Simulation summary

Within vdW-DF3-opt2, Y4C2Se in R-3m is found to have a density ρ of 5.11 g/cm3, a signed distance to the hull of all other phases (positive above) of 19 meV per atom and a density of states at the Fermi level of 0.43 per eV per atom.
Within r2SCAN, rhombohedral Ir3 O12 Rh5 in No. 146 is found to have a density ρ of 9.92 g/cm3, a signed distance to the hull of all other phases (positive above) of 140 meV per atom and a crystal binding energy relative to isolated atoms of 4.88 eV per atom.